Calculated properties

Task: estimate the HSE12 result for a neutral platinum vacancy (VPt) in AlMo5PtTi [Pmm2] (32 atoms/cell) (remark: doubtful: the average over energy may be far from the value at the Fermi level itself, and can even change the other way).
Answer: near-Fermi-level density of states (DOS, window half-width ≈ 0.4 eV) 0.630 states/eV per atom

Q: What does rVV10 give for a sheet of HfPt2S2Se4 [C2/m] (1-layer)?
A: The ΔEf is -0.62 eV atom⁻¹.

Task: estimate the HSE result for an yttrium-for-calcium substitution (YCa) (site 2 of 3) in Ca6Mg2Sr [P4/mmm] (substituted fraction x = 1/24).
Answer: substitution energy E_sub 0.38 eV

Q: What does HSE give for the (10-10) surface of Al3Ca3Sn2Zn [P-62m] (6.3 Å thick film)?
A: The near-Fermi-level density of states (DOS, window half-width ≈ 0.2 eV) is 0.465 states/eV per atom.